First-principles data

| compound | symmetry | theory | remark | net magnetic moment [μB per atom] |
|---|---|---|---|---|
| monoclinic PbSn$_{2}$IF$_{5}$ | Cm | r2SCAN+rVV10 | - | 0.00 |
| orthorhombic neodymium yttrium oxide (NdYO$_{3}$) | Cmc2$_{1}$ | r2SCAN | 4f moments left out | 0.00 |
| DyMo2Al4 | I4/mmm | r2SCAN | 4f moments left out | 0.00 |
| CuSnCl3 | R3c | r2SCAN+rVV10 | - | 0.00 |
| hexagonal potassium chlorate(V) | P6$_{3}$mc | PBE | - | 0.00 |
| trigonal TlSb$_{2}$AsTe$_{2}$ | P$\bar{3}$m1 | r2SCAN+rVV10 | - | 0.00 |
| ZrCl3 | P3112 | r2SCAN+rVV10 | - | 0.00 |
| orthorhombic Be$_{3}$PN | I2$_{1}$2$_{1}$2$_{1}$ | r2SCAN | - | 0.00 |